Calculated properties

Compound; Theory; Remark; Result
orthorhombic Pt2Ge3(100)/trigonal SrMg2N2(0001) contact; r²SCAN+rVV10 with HSE06 band edges; this method failed a lab check: a barrier's change between two metals on one substrate; "electron barrier 1.88 eV; hole barrier 1.06 eV"
Ir(111) bonded to YAlO3(100); r²SCAN+rVV10 with HSE06 band edges; -; electron barrier 3.80 eV
1L-MgAl2Se4/1L-ZrSSe; r²SCAN+rVV10 with HSE06 band edges; unreliable, as it has next to no gap; electron barrier from the lower sheet into the upper 1.61 eV
Pm-3m PbTiO3(100) on F-43m ZnSe(100); r²SCAN+rVV10; -; "work of separation 1.07 J/m²; shortest distance across 1.94 Å; interface dipole -0.429 eV"
rutile-type IrO2(110) on top of tetragonal MgF2(110); r²SCAN+rVV10; -; "shortest distance across 2.01 Å; interface dipole 0.0358 eV"
I-42d AgGaS2(101) on F-43m InP(100); r²SCAN+rVV10; -; "work of separation 0.883 J/m²; shortest distance across 2.14 Å; interface dipole 1.28 eV"
interface of InGaAs (In fraction 0.875) with AlGaSb (Al fraction 0.3125), pseudomorphic on InAs(110); HSE06 + SOC; -; "electron barrier from the first layer into the second 1.22 eV; hole barrier from the first layer into the second -0.487 eV; computed first layer's gap 0.225 eV; computed second layer's gap 0.959 eV"
Pnnm PtO2(100) on Cmcm YBO3(100), fit 2; r²SCAN+rVV10; -; "work of separation 1.57 J/m²; shortest distance across 2.06 Å; interface dipole 2.08 eV"